Crystal & Method & Work of separation (WoS) [J/m²] & Shortest interatomic distance across the interface [Å] & Interfacial dipole [eV] \\
\hline
I4/mmm Ba2HfS4(001) on Fm-3m MgSe(100) & r2SCAN+rVV10 & 0.445 & 2.67 & -0.977 \\
cubic CaTe(100)/tetragonal AgTcO$_4$(112) interface & r2SCAN+rVV10 & 0.648 & 2.31 & -0.964 \\